DFT results

At the DFT-PBEsol level, the (11-20) surface plane of hexagonal ZnKSb (space group P-6m2, No. 187) (9.0 Å slab) shows an ionization potential of 3.65 eV.

According to r²SCAN+D3(BJ), a neutral barium-site vacancy (site 2 of 2) in monoclinic Ba6S5Te (space group C2/m, No. 12) (36-atom host supercell, chemical potentials taken from the elemental phases) has a formation energy E_f of 7.51 eV.

According to DFT-r2SCAN, a nanosheet of tetragonal Nb2Se (space group P4/nmm, No. 129) (1L) has a WF of 3.99 eV.

According to DFT-r2SCAN, a neutral Ca vacancy (site 3 of 3) in Ba5Sr2Ca5 (space group C2/m) (36-atom cell) has a density of states N(E) averaged over approximately E_F ± 0.4 eV of 1.419 states/eV per atom.

According to TM, a titanium-for-tungsten substitution in tetragonal Mo4WNb3 (space group P4/mmm, No. 123) (1 in every 4 substituted) (remark: doubtful: it includes the strain energy of another functional's geometry) has an energy of substitution of -0.16 eV.

At the DFT-PBEsol level, trigonal CdYCsBr6 (space group P312, No. 149) shows an atomic volume of 39.6 A^3/atom.

At the DFT-r2SCAN level, a selenium-for-platinum substitution in pyrite-type PtN2 (1 in every 16 substituted) shows a cell length a of 4.838 Å, an average of the 6 shortest interatomic distances from the doping site of 2.164 Å and a lattice volume change on a per-atom basis of 1.084 %.

At the DFT-PBEsol level, the (010) surface of ZnBi2F8 (space group C2/m) (11.0 Å film) shows an electron affinity χ of 3.27 eV.